DFT-HSE06 predicts that substitutional Ge on the Al site in HfTiPd₄Al₂ (P6̄m2) (1 out of 8) has a density of states within about 0.4 eV of the Fermi level of 0.410 states/eV per atom.
MACE-MPA-0 (machine-learned potential) gives Ni₆AuZn₅ (P2/m) a bulk modulus of 148 GPa.